Calculated properties

Compound  Case  Method  Al effective coordination number  Mean interatomic distance from Al to its bonded neighbors [angstrom]  Sc effective coordination number  Mean interatomic distance from Sc to its bonded neighbors [angstrom]  N effective coordination number  Mean interatomic distance from N to its bonded neighbors [angstrom]
Al0.75Sc0.25N:O in the held-flat layered hexagonal structure, O on 6.25% of anion sites, compensating cation vacancies on 2.08% of cation sites  clamped to the wurtzite phase's (0001) plane at -2% biaxial strain, one quasi-random Al35Sc12N45O3 cell  r²SCAN+rVV10  3.2  1.793  4.1  2.002  3.2  1.831